| Crystal | Case | Method | Remark | Adsorption energy (negative if bound) [eV] | Adsorption energy (against half a free H2 molecule) [eV] |
|---|---|---|---|---|---|
| H adsorbed on Si(100)-(2×1):Br, one Br per dimer atom | adsorbate density 0.85 nm^-2 | HSE06-D3//r2SCAN+rVV10 | not checked against measurements; a bond of the surface opens | -1.19 | 1.08 |